[DFT (PBE)] LaPtInSi₂ [#25], +2% uniaxial strain along [100]: mean atomic volume = 20.7 Å³/atom
[SevenNet-0 (machine-learned potential)] SnSi₁₁ [#21], -1.6% biaxial strain in the (001) plane: mean atomic volume = 16.2 Å³/atom